Computed values

| crystal | space group | system | theory | remark | result | experimental value |
|---|---|---|---|---|---|---|
| rhombohedral Zn2SSe | #160 | (0001) biaxial strain, ε = +2% | MACE-MPA-0+D3(BJ) (machine-learned potential) | - | energy relative to the unstrained structure 7.200 meV atom⁻¹; average in-plane stress (σxx + σyy)/2 (tensile > 0) 2.648 GPa | - |
| rhombohedral Ba4N2HBr | #166 | ε_biax = +1.5% in the (0001) plane, all other strains zero | GGA-PBEsol | - | lowest zone-centre optic mode frequency (negative when imaginary) 20.36 cm-1 | - |
| monoclinic gallium(III) sulfide | #9 | - | r²SCAN | doubtful: two programs disagree under PBEsol | average nearest-neighbor distance 2.247 Å; shortest bond length from Ga to its first coordination sphere 2.202 Å | - |
| orthorhombic EuMg2Au | #63 | - | HSEsol | - | density of electronic states g(E) within roughly 0.2 eV on either side of the Fermi level 0.428 states/eV per atom; spin polarization P close to the Fermi level 8.21 %; highest spin moment of any atom 6.978 μ_B | - |
| Ba2MnTeO6 | Fm-3m | +1.5% biaxial strain in the (001) plane | r²SCAN | not the ground state; without LO-TO splitting | highest optical phonon frequency at Γ 652 cm-1 | - |
| rhombohedral CsHgSb | #160 | - | PET-OMat-S (machine-learned potential) | - | second-order elastic constant C11 44.98 GPa; second-order elastic constant C12 15.32 GPa; second-order elastic constant C13 3.60 GPa; second-order elastic constant C33 28.16 GPa; second-order elastic constant C44 -0.05 GPa | - |
| tetragonal CaMgYZn | #99 | - | GGA-PBEsol | - | second-order elastic constant C33 44.61 GPa; second-order elastic constant C44 36.49 GPa; free-carrier plasma energy averaged over all directions 3.357 eV; intraband plasma frequency ωp (E ∥ ab) 3.411 eV; Drude plasma energy ħω_p along the c axis 3.248 eV; orientation-averaged ρλ product 17.13 10⁻¹⁶ Ω m² | - |
| cristobalite-type PNO | #24 | - | PET-OMAD-S (machine-learned potential) | - | bulk modulus 47 GPa | PNO (cristobalite-type, I-42d): bulk modulus = 59.8 GPa (single crystal, 298 K, fourth-order Birch-Murnaghan fit to 55 GPa, single-crystal X-ray diffraction) |